Computed values

When Sn3GeSe8 (P-3m1) is calculated with PBE+D3(BJ), the volume is 24.6 Å³ per atom.
We ran DFT (PBE) on WTa(010) surface (Cmmm, orthorhombic) (13.7 Å slab) (remark: doubtful: it includes the strain energy of another functional's geometry) and found that its surface energy is 2.70 J/m².